hexagonal La2O3 (space group P-3m1), F on O's site next to Zr on La's site, charge +1, spin 1/2, on the O site with 6 La at a mean 2.73 Å, about C1 symmetry, nucleus: La with 7 O at 2.31 to 2.80 Å, 3.73 Å from the atom with the most spin by PBEsol on HSE06 geometries (remark: hardly checked against measurements for such a metal; the isotropic part lacks core polarization) => isotropic part of the ¹³⁹La hyperfine tensor 50.8 MHz, anisotropic ¹³⁹La hyperfine coupling constant b (A∥ = a + 2b) -0.84 MHz